First-principles data

| crystal | system | theory | remark | result |
|---|---|---|---|---|
| β-Ga2O3 (C2/m) with Se on 5.56% of the O sites (3.2×10²¹ cm⁻³) | periodic array of neutral dopants, site beside 3 Ga (1 of them tetrahedral), at the undoped r2SCAN lattice, no spin-orbit coupling | LAK on r²SCAN geometries | not checked against measurements; the valence band edge is ill-defined | Ev(doped) − Ev(undoped) for the lowest sublevel of the split edge -0.223 eV; share of the valence-band-edge spectral weight in the lowest split level 57 %; shift of the second-lowest VBM sublevel (doped − undoped) 0.977 eV; spectral weight of the second-lowest VBM-derived level 26 % |
| cadmium-doped GaAlAs2 (P-4m2) with [Cd_Al] = 1.4×10²¹ cm⁻³ (12.5% of that sublattice) | neutral dopants arranged periodically in an ordered alloy, fixed undoped r2SCAN cell, without spin-orbit interaction | DFT (r2SCAN) | not checked against measurements | Ev(doped) − Ev(undoped) for the lowest sublevel of the split edge -0.707 eV; share of the valence-band-edge spectral weight in the lowest split level 10 %; shift of the second-lowest VBM sublevel (doped − undoped) 0.193 eV; spectral weight of the second-lowest VBM-derived level 87 % |
| In2O3:Se (Ia-3, [Se] = 9.5×10²⁰ cm⁻³, 3.12% of In sites) | r2SCAN cell dimensions of the dopant-free crystal, periodic neutral dopants on 6-coordinate sites with O ligands, local point group 1, spin-orbit effects excluded | DFT (r2SCAN) | not checked against measurements; another form is close in energy, and other methods may prefer it | Ev(doped) − Ev(undoped) for the lowest sublevel of the split edge -0.190 eV; share of the valence-band-edge spectral weight in the lowest split level 29 %; shift of the second-lowest VBM sublevel (doped − undoped) 0.047 eV; spectral weight of the second-lowest VBM-derived level 54 % |
| InGaZnO4 (R3m) with B on 25% of the Zn sites (3.1×10²¹ cm⁻³) | crystal with Ga and Zn in separate layers, periodic array of neutral dopants, at the undoped r2SCAN lattice, site symmetry m, no spin-orbit coupling | HSE06 on r²SCAN geometries | not checked against measurements; the host is distorted throughout the cell; another form is close in energy, and other methods may prefer it; the valence band edge is ill-defined | Ev(doped) − Ev(undoped) for the lowest sublevel of the split edge -0.330 eV; share of the valence-band-edge spectral weight in the lowest split level 7 %; shift of the second-lowest VBM sublevel (doped − undoped) 0.033 eV; spectral weight of the second-lowest VBM-derived level 35 % |
| InAlP2 (P-4m2) with Si replacing 3.12% of the P atoms, i.e. 6.8×10²⁰ Si atoms per cm³ | neutral dopants arranged periodically in an ordered alloy, fixed undoped r2SCAN cell, without spin-orbit interaction | TASK on r²SCAN geometries | not checked against measurements; its carriers are neither clearly free nor bound; the valence band edge is ill-defined | shift due to doping of the lowest-energy minority-spin level arising from the splitting of the valence band maximum (VBM) -0.262 eV; spectral weight of the lowest-energy component of the split valence band maximum in the minority-spin channel 23 %; energy shift on doping of the second-lowest component of the split valence band maximum in the minority-spin channel 0.123 eV; minority-spin spectral weight of the second-lowest level of the split valence band edge 46 %; doping shift of the third-lowest component of the split valence band edge, minority spin 0.488 eV; spectral weight of the 3rd-lowest sublevel of the split valence band maximum, minority-spin channel 26 % |
| GaN:Sn (P63mc, [Sn] = 1.2×10²¹ cm⁻³, 2.78% of N sites) | neutral dopants arranged periodically, fixed undoped r2SCAN cell, without spin-orbit interaction | DFT (r2SCAN) | not checked against measurements | ΔE_VBM (doped − undoped, lowest sublevel, maj. spin) -0.119 eV; spectral weight carried by the lowest level split from the top of the valence band, for majority spin 79 %; doping-induced shift of the second-lowest level of the split valence band edge (majority spin) 1.621 eV; VBM spectral weight in the second lowest of its split levels (majority spin) 11 % |
| 3C-SiC crystal (F-43m) with 1.5×10²¹ lead atoms per cubic centimeter incorporated on 3.12% of its silicon sites | neutral dopants arranged periodically, fixed undoped r2SCAN cell, without spin-orbit interaction | TASK on r²SCAN geometries | not checked against measurements | Ev(doped) − Ev(undoped) for the lowest sublevel of the split edge -0.679 eV; share of the valence-band-edge spectral weight in the lowest split level 10 %; shift of the second-lowest VBM sublevel (doped − undoped) 0.058 eV; spectral weight of the second-lowest VBM-derived level 86 % |
| Br-doped In2O3 (Ia-3, 4.17% of O sites substituted, 1.9×10²¹ cm⁻³) | neutral dopants arranged periodically, fixed undoped r2SCAN cell, without spin-orbit interaction | TASK on r²SCAN geometries | not checked against measurements | Ev(doped) − Ev(undoped) for the lowest sublevel of the split edge -0.080 eV; share of the valence-band-edge spectral weight in the lowest split level 9 %; shift of the second-lowest VBM sublevel (doped − undoped) -0.027 eV; spectral weight of the second-lowest VBM-derived level 62 %; doping-induced shift of the third-lowest level into which the valence band edge splits 0.083 eV; spectral weight of the third-lowest split valence-band-edge level 8 % |
| AlN (P63mc) with Pb on 2.78% of the Al sites (1.3×10²¹ cm⁻³) | periodic array of neutral dopants, at the undoped r2SCAN lattice, no spin-orbit coupling | DFT (r2SCAN) | not checked against measurements | shift due to doping of the lowest-energy minority-spin level arising from the splitting of the valence band maximum (VBM) -0.513 eV; spectral weight of the lowest-energy component of the split valence band maximum in the minority-spin channel 10 %; energy shift on doping of the second-lowest component of the split valence band maximum in the minority-spin channel 0.026 eV; minority-spin spectral weight of the second-lowest level of the split valence band edge 85 % |
| Si3Ge (P-4m2) doped with thallium to 3.8×10²⁰ cm⁻³ (1.04% of the silicon sites) | ordered alloy, charge-neutral dopants repeated periodically, Si_2Ge_2-coordinated site, cell at the pristine-host r2SCAN lattice, site symmetry mm2 (C2v), spin-orbit omitted | LAK on r²SCAN geometries | not checked against measurements; another form is close in energy, and other methods may prefer it; its carriers are neither clearly free nor bound; the valence band edge is ill-defined | Ev(doped) − Ev(undoped) for the lowest sublevel of the split edge -0.378 eV; share of the valence-band-edge spectral weight in the lowest split level 10 %; shift of the second-lowest VBM sublevel (doped − undoped) -0.277 eV; spectral weight of the second-lowest VBM-derived level 18 %; doping-induced shift of the third-lowest level into which the valence band edge splits 0.146 eV; spectral weight of the third-lowest split valence-band-edge level 39 % |
| Pmc21 MgZnO2 doped with 2.6×10^21 cm^-3 Si on Zn sites (12.5% substitution) | ordered alloy, periodic neutral dopants, undoped r2SCAN lattice, site symmetry m, no SOC | DFT (r2SCAN) | not checked against measurements; the host is distorted throughout the cell | Ev(doped) − Ev(undoped) for the lowest sublevel of the split edge -0.515 eV; share of the valence-band-edge spectral weight in the lowest split level 11 %; shift of the second-lowest VBM sublevel (doped − undoped) -0.446 eV; spectral weight of the second-lowest VBM-derived level 9 %; doping-induced shift of the third-lowest level into which the valence band edge splits -0.037 eV; spectral weight of the third-lowest split valence-band-edge level 45 % |
| InGaZnO4 (R3m) with S on 2.78% of the O sites (1.4×10²¹ cm⁻³) | crystal with Ga and Zn in separate layers, periodic array of neutral dopants, site beside 1 Ga and 3 Zn, at the undoped r2SCAN lattice, site symmetry m, no spin-orbit coupling | LAK on r²SCAN geometries | not checked against measurements; another form is close in energy, and other methods may prefer it | Ev(doped) − Ev(undoped) for the lowest sublevel of the split edge -0.311 eV; share of the valence-band-edge spectral weight in the lowest split level 29 %; shift of the second-lowest VBM sublevel (doped − undoped) 0.228 eV; spectral weight of the second-lowest VBM-derived level 60 % |